DFT results

Within r²SCAN+rVV10, Ba4BiTe2Cl [I4/mmm] is found to have a computed minimum direct energy gap of 0.70 eV and a computed band gap in the presence of spin-orbit coupling of 0.28 eV.
Within r²SCAN+rVV10, CsInSb [C2/m] is found to have an occupied Sb 5s band centre relative to the VBM of -8.98 eV, a number of electrons in occupied 5p states per Sb atom of 3.9 and an occupied Sb 5p band centre relative to the VBM of -2.11 eV.
Co2TaYSb2 [No. 31] was studied in r²SCAN, where its zz component of the Y electric-field-gradient tensor in its principal axis system equals -2.52 ×10²¹ V/m², its electric field gradient asymmetry η at the yttrium nucleus equals 0.07, its zz component of the Ta electric-field-gradient tensor in its principal axis system equals 3.80 ×10²¹ V/m², its electric field gradient asymmetry η at the tantalum nucleus equals 0.37, its unsigned quadrupole coupling constant (QCC) of Ta equals 292 MHz and its highest NQR transition frequency for Ta equals 61.6 MHz.
Within r²SCAN+rVV10, (NH4)2C6O8N6 [No. 12] is found to have an average Bader charge of C of 0.64 e, an average Bader charge of H of 0.51 e, an average Bader charge of O of -0.52 e and an average Bader charge of N of -0.46 e.
Within r²SCAN, Sc2UCa3As6 [No. 12] is found to have an E above hull of 36 meV per atom, an energy of cohesion of 4.46 eV atom⁻¹, a crystallographic density Dx of 5.20 g/cm3 and a heat of formation with spin-orbit effects included of -1.396 eV atom⁻¹.
Within r²SCAN, PtLu [No. 62] is found to have a rigidity modulus of 37.6 GPa, a Young's modulus of 102 GPa, a ν of 0.36, a crystallographic density Dx of 14.8 g/cm3, a modulus of hydrostatic compression of 117 GPa and a universal anisotropic index of 0.87.
Within r²SCAN+U, MnCu2Ac3O9 [No. 164] is found to have a computed minimum direct energy gap of 0.55 eV and a computed band gap in the presence of spin-orbit coupling of 0.44 eV.
Within r²SCAN, AlLa3Ge3 [No. 44] is found to have a mean Bader atomic volume of lanthanum of 25.6 Å³, a mean Bader atomic volume of aluminum of 15.4 Å³ and a mean Bader atomic volume of germanium of 29.4 Å³.